Computed values

InLiSSe [I212121]; DFT-PBEsol; transverse acoustic velocity vT in polycrystalline form 1.927 km s⁻¹; elastic-constant Debye temperature TD 222.7 K
BaZrN2 (barium zirconium nitride) [R-3m]; DFT-PBEsol; transverse acoustic velocity vT in polycrystalline form 3.705 km s⁻¹; elastic-constant Debye temperature TD 489.9 K
Al3GaGe2Rb4Si2 [Imm2]; DFT-PBEsol; transverse acoustic velocity vT in polycrystalline form 2.646 km s⁻¹; elastic-constant Debye temperature TD 281.0 K
intermetallic Ta4NbMo7 [I4/mmm]; DFT-PBEsol; transverse acoustic velocity vT in polycrystalline form 2.826 km s⁻¹; elastic-constant Debye temperature TD 372.9 K
Cd4Hg2SSe2Te3 [C2]; Stillinger-Weber (force field); transverse acoustic velocity vT in polycrystalline form 1.836 km s⁻¹; elastic-constant Debye temperature TD 196.0 K
BrCl4Cs2ISn [I4mm]; PET-OMAD-S (machine-learned potential); transverse acoustic velocity vT in polycrystalline form 1.239 km s⁻¹; elastic-constant Debye temperature TD 126.8 K
ReVB2 (rhenium vanadium boride) [Amm2]; DFT-HSE06; transverse acoustic velocity vT in polycrystalline form 4.485 km s⁻¹; elastic-constant Debye temperature TD 703.7 K
ordered W2Al0.75Ga0.25 [Immm]; PET-MAD-S 1.6 (machine-learned potential); transverse acoustic velocity vT in polycrystalline form 2.718 km s⁻¹; elastic-constant Debye temperature TD 361.5 K
Ag2AlInS2Se2 [P1]; HISS; transverse acoustic velocity vT in polycrystalline form 1.978 km s⁻¹; elastic-constant Debye temperature TD 228.3 K
Al4In2P3Sb3 [P3m1]; DFT-PBEsol; transverse acoustic velocity vT in polycrystalline form 2.736 km s⁻¹; elastic-constant Debye temperature TD 305.4 K
Al3C2GaO2 [Fmm2]; DFT-PBEsol; transverse acoustic velocity vT in polycrystalline form 4.829 km s⁻¹; elastic-constant Debye temperature TD 708.6 K
AlGa4N3O3 [Pmm2]; DFT-HSE06; transverse acoustic velocity vT in polycrystalline form 3.353 km s⁻¹; elastic-constant Debye temperature TD 485.5 K
ordered Ca0.75Sr0.25O [Cmmm]; DFT-PBEsol; transverse acoustic velocity vT in polycrystalline form 4.317 km s⁻¹; elastic-constant Debye temperature TD 584.1 K
Mg4SSe2Te [C2/m]; DFT-PBEsol; transverse acoustic velocity vT in polycrystalline form 3.165 km s⁻¹; elastic-constant Debye temperature TD 378.6 K
CsRbPb2Cl6 (cesium rubidium lead chloride) [Pmn21]; DFT-PBEsol; transverse acoustic velocity vT in polycrystalline form 1.335 km s⁻¹; elastic-constant Debye temperature TD 140.6 K
Ba2CaS3 [Immm]; DFT-PBEsol; transverse acoustic velocity vT in polycrystalline form 2.683 km s⁻¹; elastic-constant Debye temperature TD 289.8 K
IrRh5Si4 (iridium rhodium silicide) [C2/m]; MACE-MPA-0 (machine-learned potential); transverse acoustic velocity vT in polycrystalline form 3.072 km s⁻¹; elastic-constant Debye temperature TD 422.9 K
intermetallic Ca3CdRu2Zn6 [R3m]; PET-OMAD-S (machine-learned potential); transverse acoustic velocity vT in polycrystalline form 2.296 km s⁻¹; elastic-constant Debye temperature TD 295.2 K
CaMg2Al2Se6 (calcium magnesium aluminum selenide) [P1]; DFT-PBEsol; transverse acoustic velocity vT in polycrystalline form 1.848 km s⁻¹; elastic-constant Debye temperature TD 204.4 K
intermetallic HfTaCoNi [Amm2]; DFT-HSE06; transverse acoustic velocity vT in polycrystalline form 2.442 km s⁻¹; elastic-constant Debye temperature TD 331.0 K
CoNi2P6Si3 [C2]; MACE-MPA-0 (machine-learned potential); transverse acoustic velocity vT in polycrystalline form 2.540 km s⁻¹; elastic-constant Debye temperature TD 333.6 K
Al4P2AsSb [I-42m]; DFT-PBEsol; transverse acoustic velocity vT in polycrystalline form 3.431 km s⁻¹; elastic-constant Debye temperature TD 399.9 K
Sc2GaAlN4 (scandium gallium aluminum nitride) [P2/m]; DFT-PBEsol; transverse acoustic velocity vT in polycrystalline form 5.155 km s⁻¹; elastic-constant Debye temperature TD 791.0 K
Sc2MnAgC (scandium manganese silver carbide) [P4/mmm]; DFT-PBEsol; transverse acoustic velocity vT in polycrystalline form 3.528 km s⁻¹; elastic-constant Debye temperature TD 468.0 K